Computed values

Within r2SCAN meta-GGA, Y5Sb4Te in Immm is found to have a modulus of rigidity of 41 GPa and a Young's modulus (Y) of 101 GPa. Within r2SCAN meta-GGA, the zinc scandium chromium sulfide ZnScCrS4 in Imma is found to have a modulus of rigidity of 40 GPa and a Young's modulus (Y) of 103 GPa. Within r2SCAN meta-GGA, La3Ga5ZrO14 in P321 is found to have a modulus of rigidity of 48 GPa and a Young's modulus (Y) of 128 GPa. Within r2SCAN+rVV10, the cesium samarium selenide CsSmSe2 in R-3m is found to have a modulus of rigidity of 23 GPa and a Young's modulus (Y) of 58 GPa. Within r2SCAN meta-GGA, ordered Hf1.5Zr0.5N in Pm is found to have a modulus of rigidity of 112 GPa and a Young's modulus (Y) of 281 GPa. Within r2SCAN meta-GGA, intermetallic La2CuIn3 in P3m1 is found to have a modulus of rigidity of 36 GPa and a Young's modulus (Y) of 90 GPa. Within r2SCAN meta-GGA, intermetallic Mg3Pt5 in Cmmm is found to have a modulus of rigidity of 74 GPa and a Young's modulus (Y) of 193 GPa. As measured, RbF (Fm-3m) has a shear modulus of 12.84 GPa (rock salt, 295 K, Hill average of single-crystal constants, ultrasonic pulse) and a Young's modulus of 33.35 GPa (NaCl structure, polycrystal, 298 K, Voigt-Reuss-Hill average of single-crystal constants, from single-crystal elastic constants). rock-salt RbF in Fm-3m was studied in r2SCAN meta-GGA, where its modulus of rigidity equals 14.1 GPa and its Young's modulus (Y) equals 36.7 GPa. Within r2SCAN meta-GGA, GdB2O4(OH) in P21/c is found to have a modulus of rigidity of 95 GPa and a Young's modulus (Y) of 241 GPa. Within r2SCAN+U, the terbium iron oxide Tb3Fe5O12 in Ia-3d is found to have a modulus of rigidity of 77 GPa and a Young's modulus (Y) of 201 GPa. intermetallic Li4Ba3Sn8 in C2/m was studied in r2SCAN+rVV10, where its modulus of rigidity equals 24 GPa and its Young's modulus (Y) equals 58 GPa. Within r2SCAN meta-GGA, the hafnium zirconium osmium oxide Hf7Zr8OsO32 in P1 is found to have a modulus of rigidity of 103 GPa and a Young's modulus (Y) of 262 GPa.